Computed values

1. Ni3 O24 P6 Sn2 V1 [#146], 119Sn Mössbauer spectrum: DFT (r2SCAN) ⟨δ⟩ relative to CaSnO3 or SnO2 0.02 mm/s
2. Co1 La1 Sb2 [#139]: DFT (r2SCAN) mean Bader atomic volume of lanthanum 22.6 Å^3, mean Bader atomic volume of cobalt 14.8 Å^3, mean Bader atomic volume of antimony 30.8 Å^3
3. RbNa4I5 [C2/m]: r2SCAN+rVV10 mean Bader atomic volume of rubidium 28.1 Å^3, mean Bader atomic volume of sodium 10.6 Å^3, mean Bader atomic volume of iodine 57.5 Å^3
4. As1 Rh1 Zr2 [#38]: DFT (r2SCAN) real part of the relative permittivity at 633 nm 6.6, dielectric loss factor ε″ at 633 nm wavelength 24